DFT results

## 3C-SiC (F-43m), W on C's site, charge +4, W relaxed off the site, like an interstitial beside a vacancy, no free-carrier scattering, 1e20 defects/cm³
r2SCAN + T-matrix and Boltzmann transport results
remark: this method missed its lab check on dopants that give free carriers; may not be converged in the phonon mesh
lattice thermal conductivity κL at 300 K in the mass-only approximation for defect scattering: 168 W m⁻¹ K⁻¹